{"compound": "In3Pt2Li", "space_group": "R3m, rhombohedral", "method": "PET-OMat-S (machine-learned potential)", "formation enthalpy [eV per atom]": -0.50}
{"compound": "C15 CaIr2", "space_group": "Fd-3m", "method": "r2SCAN meta-GGA", "average volume per atom [Å^3/atom]": 17.9}
{"compound": "RuMoN2", "space_group": "P3m1, trigonal", "method": "r2SCAN meta-GGA", "density of states within about 0.2 eV of the Fermi energy [states/eV per atom]": 0.569}
{"compound": "Ti2CN", "space_group": "Pmmm", "system": "Pmmm order", "method": "TPSS", "theoretical E_gap [eV]": 0.00}
{"compound": "PbS", "system": "freestanding sheet", "method": "AM05", "lowest ω_opt(Γ) (< 0 if imaginary) [1/cm]": 39.86}
{"compound": "alpha-Si3N4", "space_group": "P31c, trigonal", "system": "-0.8% biaxial strain in the (0001) plane", "method": "MACE-MPA-0 (machine-learned potential)", "energy relative to the unstrained structure [meV/atom]": 1.891, "average in-plane stress (tensile positive) [GPa]": -3.683}
{"compound": "ZnGeN2", "space_group": "P2_1/c, monoclinic", "system": "+2% uniaxial strain along [100], other dimensions held", "method": "DFT (PBE)", "nearest-neighbor distance averaged over all atoms [Å]": 1.918, "shortest Zn–neighbor distance in the first coordination shell [Å]": 2.016, "maximum first-shell bond length around zinc [Å]": 2.133}
{"compound": "BiSb5Te9", "system": "sheet, +1% uniaxial strain along a shortest lattice vector", "method": "HSE06@PBE", "electron affinity χ [eV]": 4.27}